Calculated properties

Within DFT-r2SCAN, Mn2FeGe [I-4m2] is found to have a maximum atomic magnetic moment μ_max of 3.53 Bohr magnetons, a saturation magnetization of 0.35 T, an absolute DOS spin polarization at EF of 18 % and an energy of the lowest non-ferromagnetic order relative to the ferromagnetic state of -81 meV per magnetic atom.

Hf6Zr2C [P-3m1] (ISPIN = 1) was studied in DFT-r2SCAN, where its ρ equals 11.31 g/cm³, its E_coh equals 6.59 eV/atom and its density of states at the Fermi level equals 0.588 per eV per atom.

Within r2SCAN+U, Al2RuVO6 [R32] is found to have a magnetic moment of 0.00 Bohr magnetons per atom.

Mn2Si5N8 [P21] was studied in DFT-r2SCAN, where its ΔHf equals -1.02 eV/atom.